Simulation summary

Calculations on Ru on Zr's site in monoclinic ZrO2 (P21/c) (charge +1, spin 3/2, about C1 symmetry, nucleus: Zr with 7 O at 2.05 to 2.33 Å, 3.37 Å from the atom with the most spin) with r2SCAN on HSE06 geometries (remark: not checked against measurements) yield a C_Q(⁹¹Zr) of -29.3 MHz.